DFT results

formula  case  theory  remark  ground-state Bader charge of C [e]  Bader charge on core-ionised C, counting the hole's positive charge [e]  number of electrons gained by the adsorbate on core-hole formation from Bader analysis, which overestimates the charge transfer
Ir(111)-(2×2) with 0.25 ML of O in fcc sites  C atom (bonded to H and 2 C, and to Ir of the surface; C-C 1.42 to 1.47 Å, C-surface Ir 2.30 Å; one of 2 alike) of intact adsorbed benzene, θ = 0.98 nm⁻²  r²SCAN on r²SCAN+rVV10 geometries  a bond of the surface opens  -0.14  -1.17  0.86